DFT results

Compound  Space group  System  Theory  Remark  Result
GaMo₂C MAX phase  -  Au(Mo), 1 in 16  PET-MAD-S 1.6 (machine-learned potential)  -  substitution energy 1.4 eV
Ag2HgGeS3Se  Cm  (010) surface, 4.0 Å film  HISS+SOC  -  electron affinity 3.6 eV
zirconium titanium tungsten silicide ZrTiWSi₂  Cmmm, orthorhombic  -  OFR2  -  density of states within about 0.4 eV of the Fermi level 0.415 states/eV per atom; energy of mixing from Ti2WSi2 and Zr2WSi2 in the P4/mbm structure 24.48 meV/atom
Na6S2O9  I4/mmm  -  r²SCAN  -  lattice constant a 6.785 Å; lattice constant c 9.594 Å
titanium chromium germanide Ti₄CrGe₃  I4/mcm, tetragonal  -  GGA-PBEsol  -  density of states within about 0.4 eV of the Fermi level 0.808 states/eV per atom; shear modulus (Hill average) 80.87 GPa; Young's modulus (Hill average) 207.7 GPa; elastic constant C11 307.5 GPa; elastic constant C12 112.7 GPa; elastic constant C13 72.49 GPa
WCrMn4  F-43m  Re substituting for W, 1 in 4  r²SCAN  -  density of states within about 0.4 eV of the Fermi level 1.233 states/eV per atom
Ru4AlGe5  Amm2  -  PET-OMat-S (machine-learned potential)  -  formation energy -0.2 eV per atom
V₄Ru₃Co intermetallic  P4/mmm, tetragonal  (110) slab, 6.3 Å film  r²SCAN  doubtful  mean distance to the nearest neighbour 2.503 Å; distance between the film's outermost nuclei 4.359 Å; shortest distance between two atoms 2.382 Å
V₂LaSi₂C  P4/mmm, tetragonal  Ge(Si), 1 in 8  GGA-PBEsol  -  density of states within about 0.4 eV of the Fermi level 0.648 states/eV per atom
hafnium titanium vanadium nitride HfTi₃VN₅  R3m, rhombohedral  Fe(V), 1 in 4  r²SCAN  doubtful: the cells may be in different spin or electronic states, so their differences needn't come from the stated change  lattice constant a 3.055 Å; lattice constant c 36.74 Å; mean distance from the doped site to its 6 nearest neighbours 2.171 Å; change in volume per atom 1.398 %
Mo₃Nb₂S₇Se₃  -  2D slab  LDA  doubtful  electron affinity 5.9 eV
scandium hafnium tin carbide Sc₃HfSn₂C₂  P3m1, trigonal  -  HISS  -  calculated band gap 0.0 eV
copper indium hafnium oxide CuInHf₂O₆  R3, rhombohedral  -  RS-DDH  -  calculated widest gap near the Fermi level 3.357 eV; calculated gap between filled and empty levels 3.357 eV
ZnSnSb2  I-42d  Al substituting for Sn, 1 in 8  GGA-PBEsol  -  substitution energy -0.1 eV
ZrCd intermetallic  P4/nmm, tetragonal  (110) slab, 6.5 Å film  r2SCAN+rVV10  -  work function 3.8 eV
nickel tin antimonide Ni₁₂Sn₃Sb  P4/mmm, tetragonal  Mn(Ni) (site 2 of 5), 4.17% Mn  SOGGA  -  density of states within about 0.4 eV of the Fermi level 0.717 states/eV per atom; spin polarisation near the Fermi level -6.40 %; net spin moment of the cell 2.705 μB; largest spin moment on one atom 2.755 μB